Compound; Symmetry; System; Theory; Result
SnBr2; C2/m, No. 12; +0.75% uniaxial deformation along [100]; r²SCAN+rVV10; longest distance from Sn to its first shell of neighbours 3.045 Å
TiCdCu2S4; I-42m, No. 121; -0.5% uniaxial deformation along [100]; PBEsol; "energy relative to the unstrained cell 0.054 meV/atom; uniaxial stress, positive in tension -0.177 GPa"